Simulation summary

rev-vdW-DF2 gives trigonal Ga2Mg2S5 (P-3m1, no. 164) ((0001) in-plane biaxial strain of +1%) a volume per atom of 20.5 A^3/atom. DFT-PBEsol gives tetragonal AlCr6Si (P4/mmm, no. 123) (remark: doubtful) a N(E) within ~0.2 eV of EF of 0.710 states/eV per atom, a spin polarisation in the vicinity of the Fermi level of -13.03 %, an arithmetic mean of the Voigt and Reuss shear moduli of 106.5 GPa, a Young's modulus (Voigt–Reuss–Hill average) of 266.6 GPa, an elastic stiffness c11 of 313.0 GPa and an elastic stiffness c12 of 79.77 GPa. DFT (LDA) gives orthorhombic Al3BAs3Sb (Amm2, no. 38) (remark: doubtful: it includes the strain energy of another functional's geometry) an E_f of -0.16 eV/atom. DFT-PBEsol predicts that thortveitite-type indium disilicate (under 10 GPa) has a 50th-percentile optical transition energy of 10.74 eV. TM gives rhombohedral CrP2Se6 (R3, no. 146) (remark: doubtful: the average over energy may be far from the value at the Fermi level itself, and can even change the other way) a spin polarisation in the vicinity of the Fermi level of 83.60 %. HSEsol gives hexagonal HfS2 (hafnium disulphide) (P6_3/mmc, no. 194) (remark: doubtful: it includes the strain energy of another functional's geometry) an energy relative to the Fd-3m phase of 223.3 meV/atom. DFT-PBEsol gives tetragonal InPd6Cr (P4/mmm, no. 123) a volume per atom of 14.9 A^3/atom. revTPSS predicts that rhombohedral Ti2Zr2CN3 (R3m, no. 160) (+2.4% axial strain in the [0001] direction) has a theoretical E_gap of 0.00 eV. DFT (LDA) predicts that tetragonal ScInSe2 (P4/mmm, no. 123) has a N(E) within ~0.2 eV of EF of 0.690 states/eV per atom and an average vF of 4.712 10⁵ m/s. PBEsol+DMFT gives Ta5Nb (P-3m1) a theoretical E_gap of 0.00 eV. rVV10 gives cubic IrMoTaMn (P-43m, no. 215) a magneto-crystalline anisotropy energy per atom (positive values indicate an easy axis) of 0.000 meV/atom, a magnetocrystalline anisotropy energy per unit volume (positive values favor an easy axis) of 0.000 MJ/m³, an orbital part of the moment on the most strongly magnetic element of 0.080 Bohr magnetons, an energy difference ΔE with respect to the F-43m ordered configuration of 12.50 meV/atom, a Poisson's ratio from the Hill-averaged bulk and shear moduli of 0.329 and a longitudinal wave velocity of the polycrystalline aggregate of 4.893 km/s. DFT (r2SCAN) gives rhombohedral Mo4Nb2Ti (R3m, no. 160) an E_f of 0.28 eV/atom. PET-MAD-S 1.6 (machine-learned potential) predicts that trigonal ordered Ta0.5Nb0.5C (P-3m1, no. 164) has a volume per atom of 13.1 A^3/atom. DFT-PBEsol predicts that orthorhombic MgSb2 (Cmce, no. 64) has an E_f of -0.13 eV/atom. mBEEF gives monoclinic IrSbTe (P2_1/c, no. 14) a volume per atom of 22.4 A^3/atom. DFT (LDA) gives monoclinic SnLi2GeS4 (Cm, no. 8) (remark: doubtful: it includes the strain energy of another functional's geometry) an E_f of -0.90 eV/atom.